HSE06 predicts that the (11$\bar{2}$0) face of Br$_{6}$CaCsIn (#149) (thickness t = 7.2 Å) has a surface energy of 0.11 J/m2. r2SCAN predicts that the (110) surface of Zr2Ti2VN5 (I4mm) (8.7 Å film) has a surface energy of 1.28 J/m2. r2SCAN predicts that the (111) face of MgPt$_{3}$ (#221) (thickness t = 11.3 Å) has a surface energy of 1.61 J/m2. SCAN+rVV10 gives the (110) face of KO (#64) (thickness t = 9.6 Å) (remark: doubtful: it includes the strain energy of another functional's geometry) a surface energy of 0.48 J/m2.